Calculated properties

| formula | space group | system | theory | remark | result |
|---|---|---|---|---|---|
| Nb4 S1 Se3 Ti4 | I4mm | - | r2SCAN+SOC | - | average DOS within approximately ±0.4 eV of the Fermi level 0.600 states/eV per atom |
| TiMo5 | P2/m | - | HSE03 | - | average DOS within approximately ±0.4 eV of the Fermi level 0.427 states/eV per atom |
| ordered SnSe1.5Te0.5 | P-6m2 | - | DFT (LDA) | doubtful | average DOS within approximately ±0.4 eV of the Fermi level 0.465 states/eV per atom |
| Co1 Cr2 Mo1 | Fm-3m | - | DFT (r2SCAN) | doubtful | average DOS within approximately ±0.4 eV of the Fermi level 0.986 states/eV per atom; spin polarization around the Fermi energy 53.72 %; maximum phonon frequency at Γ (simulation cell) 259.7 1/cm; highest spin magnetic moment among all atomic sites 1.603 Bohr magnetons |
| Co1 Mn1 Ni3 | Cm | - | DFT (r2SCAN) | - | average DOS within approximately ±0.4 eV of the Fermi level 0.933 states/eV per atom; spin polarization around the Fermi energy -65.33 %; maximum phonon frequency at Γ (simulation cell) 399.4 1/cm; highest spin magnetic moment among all atomic sites 3.535 Bohr magnetons |
| Co3 Sc1 Ti2 | P4/mmm | - | HISS | - | average DOS within approximately ±0.4 eV of the Fermi level 0.207 states/eV per atom |
| TiSnS2Se2 | Imm2 | - | DFT (r2SCAN) | - | average DOS within approximately ±0.4 eV of the Fermi level 0.167 states/eV per atom |
| C5 N1 V3 Zr3 | P4/mmm | on the lattice of Ti3V3C5N | r2SCAN+D3(BJ) | - | average DOS within approximately ±0.4 eV of the Fermi level 0.417 states/eV per atom |